According to r²SCAN+rVV10, a neutral silicon monovacancy (V_Si) in cubic Ba4SiP4 in P-43n, No. 218 (6c site (0.25, 0.5, 0), under Si-rich conditions) has a formation energy of 2.61 eV.

According to HSE06 hybrid DFT, the (001) surface of SbS2 in C2/m (ending in Sb over S, from the bulk band edges) has an ionization energy of 5.07 eV.

At the r²SCAN+rVV10 level, the orthorhombic Ag2CdSnTe2Se2(010) surface in Fmm2, No. 42 (outermost layer a half-occupied layer of Ag2Te2, subsurface CdSnSe2) shows an outer atoms move out from slab middle (Te) of 0.23 Å and an outer atoms move out from slab middle (Ag) of -0.88 Å.

According to r²SCAN+rVV10, monoclinic UOBr2 in Cm, No. 8 has a volume of 23.7 Å³ per atom.

At the r²SCAN+rVV10 with HSE06 band edges level, interstitial K in KLaTe2 in R-3m (in the growth that favours it most) shows a formation energy with Fermi level at valence band top (charge +1) of -0.60 eV and a formation energy with Fermi level at valence band top (charge 0) of 1.55 eV.

At the r²SCAN with HSE06 band edges level, magnesium replacing yttrium (Mg_Y) in orthorhombic perovskite YGaO3 shows a transition level above valence band (0/-1) of 1.05 eV and a transition level below conduction band (0/-1) of 4.76 eV.

At the HSE06 hybrid DFT level, the gamma-SeO2(010) surface (outermost layer O, subsurface SeO (out of SeO3), 2 O (out of SeO3), Se, O, Se, 2 O and SeO, from the bulk band edges) shows an ionization energy of 9.44 eV.

According to r²SCAN+rVV10, the triclinic BiTe2Br4(-111) surface in P-1, No. 2 (outermost layer Br, subsurface Br and Br, from the bulk band edges) has an ionization energy of 6.75 eV.